gaseous WO(NMe2), name: (dimethylamido)oxotungsten; ωB97M-V without VV10//ωB97X-D3(BJ) (remark: not checked against measurements); isotropic static electronic polarizability 12.5 Å^3
gas-phase reaction SbH3 + HF → SbH2F + H2; ωB97M-V//PBE0-D3(BJ) (remark: not checked against measurements; the barrier from the reactants' complex may be much higher); ΔH‡ (298 K), one step, relative to separated reactants 143.7 kJ mol⁻¹; ΔG^‡ at 298 K, 1 bar for one step, referenced to isolated reactants 178 kJ mol⁻¹; ΔG^‡ at 500 K, 1 bar for one step, referenced to isolated reactants 202 kJ mol⁻¹; ΔG^‡ at 700 K, 1 bar for one step, referenced to isolated reactants 226 kJ mol⁻¹
silicon (100) surface (2×1) whose dimers each carry one hydrogen atom and one OH group, with all the groups on the same side of the row, surface Si atom (bonded to O and 2 Si, and to O of the adsorbate; 1.4 Å below the adsorbate-free surface's top heavy atom) beside reacted HCOOH (inserted into a surface Si-Si bond), coverage 0.85 per nm²; HSE06 ΔSCF on r2SCAN+rVV10 geometries (remark: other products may be lower); Si 2p3/2 XPS peak position on a binding-energy scale zeroed at the adsorbate-free surface's vacuum level and calibrated with one measured line 105.34 eV; Si 2p3/2 binding energy shift relative to the substrate peak 1.65 eV
gaseous GeMe3Et, name: ethyltrimethylgermane; ωB97M-V without VV10//ωB97X-D3(BJ) (remark: not checked against measurements); isotropic static electronic polarizability 14.1 Å^3
bare tungsten(110), reaction HfCp2Me2 → Hf(C5H5)2Me* + Me* (HfCp2Me2 = bis(cyclopentadienyl)dimethylhafnium) at a full inhibitor layer of butanal (bound by butanal → C4H7O* + ½ H2; 4.0 per nm²), less one molecule per cell,, 1.48 nm² cell; r2SCAN+rVV10 (remark: not checked against measurements; a higher saddle may lie on the way; from a constrained structure, not a true saddle; other bonds change too; the inhibitors move aside, over an unknown barrier; the top may be a constrained point on the way into the layer); transition-state energy relative to the separated reactants -0.40 eV; TS energy on the inhibited surface relative to that on the uninhibited surface, each at its best site 2.00 eV
bare Mo(110), C atom (in CO; bonded to O, and to 3 Mo of the surface) of the adsorbed product of the step Ru(dmbd)(CO)3 → Ru(dmbd)(CO)2* + CO* (dmbd = 2,3-dimethylbutadiene), coverage 0.89 per nm²; PBEsol ΔSCF on r2SCAN+rVV10 geometries (remark: not checked against measurements; the product may have lower forms); shift in carbon 1s binding energy, after adding the work function of the surface without adsorbates, from that of carbon bonded to oxygen and ruthenium in Ru(dmbd)(CO)3 vapor -3.54 eV
amorphous Si3N4, surface groups: 4.3 NH2/nm² + 4.3 NH/nm², reaction Ru(tmm)(CO)3 → Ru(tmm)(CO)2* + CO (Ru(tmm)(CO)3 = tricarbonyl(trimethylenemethane)ruthenium) at a full inhibitor layer of acetylacetone (enol) (bound by Hacac + NH2* → C5H7O2* + NH3; 3.4 per nm²), less one molecule per cell,, 1.16 nm² cell; rev-vdW-DF2//r2SCAN+rVV10 (remark: not checked against measurements; its edge-sharing tetrahedra may be unusually reactive; one patch of a glass that a learned potential made; the slab has a lower form); reaction energy from the separated reactants to the adsorbed products 1.35 eV; reaction energy from the separated reactants to the separated products 1.53 eV
rutile titanium dioxide in P4_2/mnm, Ti-site Al, charge 0, spin 1/2, about C1 symmetry, nucleus: Ti with 6 O at 1.84 to 2.17 Å, 2.17 Å from the atom with the most spin; HSE06 hybrid DFT; p-orbital spin population in the atom's PAW sphere -0.003 electrons; atomic d spin population ρd (PAW sphere) -0.017 electrons
TaI3 adsorbed on the nitrogen-terminated (10-11) face of epsilon-phase TaN; detailed balance with unit sticking on optB88-vdW//rev-vdW-DF2 (remark: the same calculation in rev-vdW-DF2 missed its lab check on binding energies; some starts fell apart, so it may be short-lived); log10 k_des(200 °C) in s⁻¹ -51.1; log10 k_des(300 °C) in s⁻¹ -38.9; log10 k_des(400 °C) in s⁻¹ -30.3
dissociation of adsorbed CH3C(CH)OH into adsorbed CH3C(C)OH and H on Rh(211); optB88-vdW//rev-vdW-DF2 (remark: the same calculation in rev-vdW-DF2 missed its lab check); ETS − EIS, with the adsorbed reactant as initial state 0.59 eV
amorphous SiO2 surface bearing 4.1 OH groups per nm², reaction O-H* + Ru(EtCp)2 → O-Ru(EtCp)* + EtCpH (Ru(EtCp)2 = bis(ethylcyclopentadienyl)ruthenium) at a full inhibitor layer of benzotriazole (bound by benzotriazole + OH* → C6H4N3* + H2O; 2.1 per nm²), less one molecule per cell,, 1.45 nm² cell, gas at 10 Pa; transition-state theory on optB88-vdW//r2SCAN+rVV10 (remark: not checked against measurements; one patch of a glass that a learned potential made; the reference layer relaxed to a lower form; the slab has a lower form; with estimated vibrations); Arrhenius activation energy for reaction from the adsorbed state (250 °C) 1.55 eV; lg(k/s⁻¹) for the reaction starting from the adsorbed state, 250 °C -1.3; log10 of the backward rate constant (s⁻¹) at 250 °C 6.5; Arrhenius desorption energy E_des of the gaseous product, T = 250 °C 1.39 eV; log10[k_des(product) (s⁻¹)] at 250 °C 1.7; log10 of the one-way (forward) rate per site in s⁻¹ at 250 °C, with no reverse reaction -5.3
dissociation of adsorbed CH3NH2 into adsorbed CH3NH and H on Cu(111); r2SCAN+rVV10//rev-vdW-DF2 (remark: not checked against measurements); reaction energy for separately adsorbed reactants and products 0.46 eV
N on O's site in amorphous In-Ga-Zn oxide (In:Ga:Zn = 2:3:1), charge -1, as a nitride ion, with N bonded to Ga at 1.93 Å, Ga at 1.98 Å, In at 2.10 Å, In at 2.19 Å; r2SCAN meta-GGA (remark: a learned potential made the glass); highest local vibrational mode frequency of the defect (harmonic, frozen host) 661 cm⁻¹; AIM charge q(N) of that atom -1.61 e
first transition state in the aqueous cleavage of the Ge-H bond of GeH(SiH3)F-H (a cluster model of SiGe) by F⁻, 3 further explicit waters, etchant at 1 mol/L, associative path; at this point: Ge-O forms and 2 H transfers; ωB97M-V/SMD//B3LYP-D4; Wiberg bond order between the central Ge and the leaving H 0.93; intrinsic atomic orbital (IAO) charge on the Ge center 0.69 e; IAO charge on the leaving H -0.12 e; forming-bond Ge–O Wiberg index 0.38
N_O defect in amorphous InGaZnO4 with a low mass density of 4.75 g cm⁻³, at an O site originally bonded to Ga at 1.83 Å, In at 2.10 Å, In at 2.21 Å; DD-PBE0 (remark: a learned potential made the glass; not checked against measurements, and a related check on crystals missed; a single hole may be bound too weakly; one site in one model); effective electron–electron correlation energy U 1.42 eV
HfF(NH2) + F⁺ + 2e⁻ channel in the electron ionization of gas-phase HfF2(NH2); r2SCAN-D4//ωB97X-D3(BJ) (remark: not checked against measurements; the spin-orbit correction may lower a closed shell slightly too much); thermodynamic threshold energy at 0 K 24.55 eV
α-quartz germanium dioxide in P3_121, oxygen divacancy, in its lowest form at each charge; r2SCAN meta-GGA (remark: not checked against measurements); algebraically smallest eigenvalue of Pij, the elastic dipole tensor, in the 0 charge state (positive if the crystal expands) -9.9 eV; middle principal value of the elastic dipole tensor Pij at q = 0 (positive = expands the crystal) -2.5 eV; largest eigenvalue of the defect force-dipole tensor at charge 0 (positive when the defect expands the lattice) -1.2 eV
4H-polytype SiC, (0001) surface with bilayer steps, remaining dangling bonds terminated by H, reaction H(g) + SiH2Cl* → SiH2* + HCl(g) (abstraction by a radical) at a surface C atom at a step's edge, a neighbouring C bears H, 2.62 nm² cell; ωB97M-V//r2SCAN+rVV10 (remark: not checked against measurements; other bonds change too); reaction energy from separated reactants to separated products -0.04 eV
the gas-phase insertion WH2Cp2 + SiCl2 → WH(SiHCl2)Cp2; ωB97X-D3(BJ); 298 K reaction entropy at 1 bar -173.1 J/(mol K); ΔZPE of reaction 8.6 kJ mol⁻¹
magnesium- and tin-codoped wurtzite AlN, with 12.5% and 12.5% of cation sites occupied, respectively, stress-free, one quasi-random Al36Mg6Sn6N48 cell; HSE06 hybrid DFT (remark: not checked against measurements); cell length a 3.185 Å; c 5.081 Å
a free-standing (011) film of 8 cation layers cut from monoclinic (P21/c) ZrO2, with 1 × (O replaced by 2 F) on each face per 38 Å² cell; one-shot HSE06 on r2SCAN+rVV10 orbitals and geometries (remark: this method missed its lab check; the k-mesh can miss a band edge); ionization energy from the bulk VBM averaged over both surfaces 8.94 eV
fluorinated m-HfO2(-111) with 18.3 F/nm², reaction Hf(py)* + 4 F* → Hf vacancy + HfF4(py)(g) (py = pyridine) at a top Hf atom (originally bonded to already come out onto the surface, 6.3 Å from its site, and has 6 F), in a rebuilt form of the surface, 1.31 nm² cell; RPBE//r2SCAN+rVV10 (remark: not checked against measurements; the surface has many rebuilt forms, and lower ones may exist; the surface is metastable, as it has a lower form); E_des(etch product) 0.15 eV
porous organosilicate glass (SiCOH) with two methyl groups to three Si (modelled as Si27C18O45H54), reaction Si-CH3 + HCl → Si-Cl + CH4 of one molecule with one Si-CH3 bond, at one 1.84 Å bond picked as typical, with the attacked Si bonded to 3 O and 1 C, and the leaving C to 3 H and 1 Si at angles of 111°, 111° and 112° to the bond; PBE0-D3(BJ) on r2SCAN+rVV10 geometries (remark: not checked against measurements; the glass is a bond-switching model); energy of the pre-reaction complex relative to the gas-phase molecule and the bare glass -0.32 eV
a shorted capacitor of tetragonal (P4mm) BaTiO3 (001) between IrO2-ended SrIrO3(001) electrodes, 17 cation planes thick, ending in BaO, cubic perovskite SrIrO3 strained to fit the film, abrupt single-domain model, at the interface that the polarization points away from; r2SCAN+rVV10 (remark: not checked against measurements); 2D density of O(film)···Ir(electrode) close contacts 6.4 per nm²; shortest O(film)–Ir(electrode) distance 1.99 Å; average O(film)–Ir(electrode) contact distance 1.99 Å; 2D density of Ba(film)···O(electrode) close contacts 25.4 per nm²; shortest Ba(film)–O(electrode) distance 2.95 Å; average Ba(film)–O(electrode) contact distance 2.95 Å